ScAuSi (P6̄m2), neutral O in an interstitial position, supercell size: 24 atoms, reference: pure elements; r2SCAN (remark: doubtful: the cell, or its vacuum, may be too small for this result); formation energy: -2.99 eV
In₃AsSb₂ (P3m1), neutral Sb vacancy defect (site 2 of 4), supercell size: 36 atoms, reference: pure elements; PBEsol (remark: doubtful); formation energy: 1.90 eV
CrGaAl₂ (I4/mmm), neutral Ga on the Cr site, supercell size: 32 atoms, reference: pure elements; r2SCAN; formation energy: 1.95 eV
La₃Ga₃Al (P1̄), neutral Ga vacancy defect (next to 2 Ga), supercell size: 28 atoms, reference: pure elements; HSE06 (remark: doubtful: it includes the strain energy of another functional's geometry); formation energy: 2.33 eV